First-principles data

When the dissociation of adsorbed CCHCHCHCHC into adsorbed CCHCHCCHC and H on Mo/Si-terminated tetragonal MoSi2(110) is calculated with RPBE//rev-vdW-DF2 (remark: not checked against measurements), the reaction energy with each species adsorbed separately is 0.19 eV.